HSE run on MgO (Fm-3m), interstitial Cl (remark: the guest may have taken a host atom's site) finished: nearest-neighbour Cl–Mg distance, charge state +1 = 2.32 angstrom